Compound & Symmetry & Case & Method & Electronic dielectric constant supplied to AMSET \\
\hline
stannite Cu2CdSiTe4 & I-42m & temperature: 600, bands: hse06, carriers: electrons, doping: 19 & perturbation theory (r2SCAN) & 10.8 \\
As1 Cd1 Sb3 Zn1 & P4$_{1}$ & temperature: 600, bands: hse06, carriers: electrons, doping: 19 & perturbation theory (r2SCAN) & 12.8 \\
Al1 Ga12 In1 N14 & P3 & - & perturbation theory (r2SCAN) & 5.5 \\
As2 Hg1 & Pna2$_{1}$ & temperature: 600, bands: hse06, carriers: electrons, doping: 19 & perturbation theory (r2SCAN) & 15.0 \\
Ag1 Sc1 Te2 & P6$_{3}$mc & temperature: 900, bands: hse06, carriers: holes, doping: 19 & perturbation theory (r2SCAN) & 10.6 \\
antifluorite dimagnesium germanide & - & temperature: 600, bands: hse06, carriers: electrons, doping: 19 & perturbation theory (r2SCAN) & 13.0 \\
half-Heusler NbCoGe & - & temperature: 300, bands: hse06, carriers: holes, doping: 19 & perturbation theory (r2SCAN) & 20.5 \\
Au1 In1 Si1 Te4 & C2 & - & perturbation theory (r2SCAN) & 7.7 \\
Ba6 N2 Se3 & R-3c & temperature: 600, bands: hse06, carriers: holes, doping: 19 & perturbation theory (r2SCAN) & 5.8 \\
Cu2 Na1 O4 V1 & I-42m & temperature: 600, bands: hse06, carriers: holes, doping: 19 & perturbation theory (r2SCAN+U) & 5.3 \\
As4 Ga2 Mg1 Si1 & I-42m & - & perturbation theory (r2SCAN) & 10.3 \\
AgZn2GaTe4 & I-42m & temperature: 900, bands: hse06, carriers: electrons, doping: 19 & perturbation theory (r2SCAN) & 8.8 \\
Ge2 Sb1 Te2 & R3m & temperature: 300, bands: hse06, carriers: electrons, doping: 19 & perturbation theory (r2SCAN) & 42.1 \\
In1 Sb1 Te1 & Pnma & temperature: 600, bands: hse06, carriers: electrons, doping: 19 & perturbation theory (r2SCAN) & 11.9 \\
Ag2MgGeTe4 & Pc & - & perturbation theory (r2SCAN) & 9.0 \\
BaCu2GeSe4 & P3121 & - & perturbation theory (r2SCAN) & 8.7 \\
As1 Cu1 Li1 P3 & P-1 & temperature: 600, bands: hse06, carriers: holes, doping: 19 & perturbation theory (r2SCAN) & 11.6 \\
Cu2 Mg1 Si1 Te4 & I-42m & temperature: 600, bands: hse06, carriers: electrons, doping: 19 & perturbation theory (r2SCAN) & 9.2 \\
Au1 S2 Sc1 & R-3m & temperature: 600, bands: hse06, carriers: holes, doping: 19 & perturbation theory (r2SCAN) & 7.2 \\
Ba3 Ga1 N3 & Pnma & temperature: 900, bands: hse06, carriers: electrons, doping: 19 & perturbation theory (r2SCAN) & 6.4 \\
Bi3 Li3 Pb1 Te7 & R3 & temperature: 600, bands: hse06, carriers: electrons, doping: 19 & perturbation theory (r2SCAN) & 18.0 \\
CsKIn2Sb8 & P2 & temperature: 600, carriers: electrons, doping: 19 & DFT-r2SCAN & 10.7 \\
HgCd3Se8 & R-3 & temperature: 600, bands: hse06, carriers: electrons, doping: 19 & perturbation theory (r2SCAN) & 10.4 \\
Hf2 N4 Zr1 & Cmcm & - & perturbation theory (r2SCAN) & 10.7 \\
Bi1 La1 Ni1 & F-43m & temperature: 900, bands: hse06, carriers: electrons, doping: 19 & perturbation theory (r2SCAN) & 20.7 \\
Cs1 Sb3 Sn3 & Pnma & temperature: 900, bands: hse06, carriers: electrons, doping: 19 & perturbation theory (r2SCAN) & 12.3 \\
tetraindium triselenide & Pnnm & temperature: 600, bands: hse06, carriers: electrons, doping: 19 & perturbation theory (r2SCAN) & 12.0 \\
Co3 Ge3 Rh1 Sn3 Te6 & R3 & - & perturbation theory (r2SCAN) & 21.9 \\
As1 Mg2 P3 Sn2 & C2 & - & perturbation theory (r2SCAN) & 8.5 \\
Li2HfTiIr2GeSi & P-4m2 & temperature: 900, bands: hse06, carriers: holes, doping: 19 & perturbation theory (r2SCAN) & 16.0 \\
silicon sesquitelluride & P6$_{1}$22 & - & perturbation theory (r2SCAN) & 7.6 \\
diindium trisulfide & I4$_{1}$/amd & temperature: 900, bands: hse06, carriers: holes, doping: 19 & perturbation theory (r2SCAN) & 6.3 \\